At the transition-state theory on HSE06-D3(BJ)//r²SCAN+rVV10 level, the reaction O-Al(OiPr)2* + H2O → O-Al(OH)(OiPr)* + iPrOH (co-reactant's ligand exchange; following O-H* + Al(OiPr)3 → O-Al(OiPr)2* + iPrOH; the grafted Al is bonded to one O and one OH of the surface) on α-cristobalite SiO2(101) surface with 4.9 single silanol groups/nm² (simulation cell of area 1.63 nm²) (remark: r2SCAN+rVV10 missed its lab check on barriers; the products lie above the transition state) shows a base-10 log of the elementary-step rate constant, in s⁻¹, from the adsorbed initial state at 100 °C of 9.7, a base-10 log of the elementary-step rate constant, in s⁻¹, from the adsorbed initial state at 200 °C of 10.3, a base-10 log of the elementary-step rate constant, in s⁻¹, from the adsorbed initial state at 300 °C of 10.7 and a base-10 log of the elementary-step rate constant, in s⁻¹, from the adsorbed initial state at 400 °C of 11.0.